crystal & symmetry & system & theory & remark & substitutional energy [eV] \\
\hline
Al3 As3 In3 P2 Sb1 & P31m, no. 157 & gallium replacing aluminum (Ga$_\text{Al}$), site fraction 1/9 & r2SCAN+SOC & doubtful: it includes the strain energy of another functional's geometry & 0.39 \\
Ge1 Si4 Sn3 & Cm, no. 8 & bismuth replacing germanium (Bi$_\text{Ge}$), site fraction 1/4 & rVV10 & doubtful: it includes the strain energy of another functional's geometry & 0.91 \\
L12 tantalum trialuminide & - & copper replacing aluminum (Cu$_\text{Al}$), site fraction 1/24 & MACE-MPA-0 (machine-learned potential) & - & -0.84 \\
hafnium ditelluride & - & bismuth replacing tellurium (Bi$_\text{Te}$) in a sheet, site fraction 1/24 & MACE-MPA-0 (machine-learned potential) & - & 1.64 \\
Al2 Br1 Cl1 Se2 & Pmm2, no. 25 & sulfur replacing bromine (S$_\text{Br}$), biaxially strained by -1.2% in the ordered crystal's own (001) plane, 1 out of 4 & PBE+D3 & - & 1.23 \\
LuSi2NbO8 & I-4m2 & Fe substituting for Si (site 1 of 2), 1 in 6 & r²SCAN & doubtful: it includes the strain energy of another functional's geometry & 6.42 \\
Ge1 Si5 W3 & Fmm2, no. 42 & gallium replacing silicon (Ga$_\text{Si}$) (next to 3 Ge, 2 Si and 5 W), site fraction 1/15 & GGA-PBEsol & - & 0.55 \\
Bi1 Sb1 Te3 & - & lead replacing bismuth (Pb$_\text{Bi}$) in a sheet, site fraction 1/4 & r²SCAN & doubtful: it includes the strain energy of another functional's geometry & 0.22 \\
Mg1 S3 Te1 Zn3 & P3m1, no. 156 & antimony replacing tellurium (Sb$_\text{Te}$), site fraction 1/4 & LDA & doubtful: it includes the strain energy of another functional's geometry & 1.04 \\
Ge1 Pd2 Pt2 Si3 & Pm, no. 6 & aluminum replacing germanium (Al$_\text{Ge}$), site fraction 1/4 & PET-OMat-S (machine-learned potential) & - & -0.99 \\
Ge3 Si7 & Cm, no. 8 & carbon replacing germanium (C$_\text{Ge}$) (site 2 of 2), site fraction 1/9 & GGA-PBE & - & 1.22 \\
NaAlSi & P4/nmm & Zn substituting for Al, under +0.75% of biaxial strain in the (001) plane, 1 in 8 & PET-OMat-S (machine-learned potential) & - & 0.32 \\
Al3 P1 Sb2 & Cm, no. 8 & tin replacing aluminum (Sn$_\text{Al}$) (next to 2 P and 2 Sb), site fraction 1/15 & r²SCAN & doubtful: it includes the strain energy of another functional's geometry & 1.39 \\
Ge1 Pt4 Si1 & C2/m, no. 12 & zinc replacing silicon (Zn$_\text{Si}$), site fraction 1/4 & PET-OMat-S (machine-learned potential) & - & 0.89 \\
As2 In3 Sb1 & P3m1, no. 156 & tin replacing antimony (Sn$_\text{Sb}$), site fraction 1/4 & GGA-PBEsol & - & 0.57 \\
Mo2 S2 Se1 Te1 & P3m1, no. 156 & bismuth replacing selenium (Bi$_\text{Se}$) (site 1 of 2), site fraction 1/6 & r2SCAN+rVV10 & - & 2.20 \\
MgSnN2 & P-6m2 & S substituting for N (next to 3 Mg and 2 Sn), 1 in 16 & revPBE & doubtful: it includes the strain energy of another functional's geometry & -0.74 \\
Al1 In1 O3 & R3c, no. 161 & lead replacing indium (Pb$_\text{In}$), site fraction 1/8 & GGA-PBEsol & - & 2.36 \\
Mo1 S4 W1 & P$\bar{6}$m2, no. 187 & antimony replacing sulfur (Sb$_\text{S}$) (next to 3 W), site fraction 1/16 & rVV10 & - & 2.81 \\
Mo2 S1 Se2 Te1 & P3m1, no. 156 & bromine replacing selenium (Br$_\text{Se}$) (site 1 of 2), site fraction 1/8 & rVV10 & doubtful: it includes the strain energy of another functional's geometry & 0.52 \\
TiNb2MoSi8 & C222 & In substituting for Si (next to 1 Mo, 3 Nb, 9 Si and 1 Ti), 1 in 16 & PET-OMat-S (machine-learned potential) & - & 1.74 \\
Al1 As1 Ga1 Sb1 & P3m1, no. 156 & tin replacing aluminum (Sn$_\text{Al}$), site fraction 1/9 & GGA-PBEsol & doubtful & 0.83 \\
Ga4 S1 Se3 & P3m1, no. 156 & arsenic replacing sulfur (As$_\text{S}$), site fraction 1/4 & PBE+D3(BJ) & - & 1.59 \\
Al6 N1 P5 & P31m, no. 157 & sulfur replacing phosphorus (S$_\text{P}$) (site 1 of 2), site fraction 1/15 & GGA-PBEsol & doubtful & -0.18 \\
ZnGeP2 & P-4m2 & S substituting for P, 1 in 16 & PET-MAD-S 1.6 (machine-learned potential) & - & -0.11 \\
Ge3 N8 Si3 & R3, no. 146 & carbon replacing nitrogen (C$_\text{N}$) (next to 3 Ge), site fraction 1/16 & MACE-MPA-0 (machine-learned potential) & - & 2.22 \\
InAlPAs & Pm & Ge substituting for As (site 2 of 3), 1 in 6 & PET-OMat-S (machine-learned potential) & - & 1.41 \\
PbSnSeTe & R3m & Br substituting for Te, 1 in 7 & GGA-PBEsol & doubtful: the cells may differ in a second way, such as a distortion that only some of them made, so their differences needn't come from the stated change & -0.65 \\
ZrOS & P213 & N substituting for S, 1 in 8 & GGA-PBEsol & - & 3.21 \\
As1 Nb1 Si1 & P4/nmm, no. 129 & germanium replacing silicon (Ge$_\text{Si}$), site fraction 1/8 & GGA-PBE & - & 0.48 \\
Ag2GaAlSe4 & I-4 & Cd substituting for Ga, 1 in 4 & RPBE & doubtful: it includes the strain energy of another functional's geometry & 0.98 \\
Al1 B2 Ga1 W2 & C2, no. 5 & germanium replacing aluminum (Ge$_\text{Al}$), site fraction 1/5 & MACE-MPA-0 (machine-learned potential) & - & 1.21 \\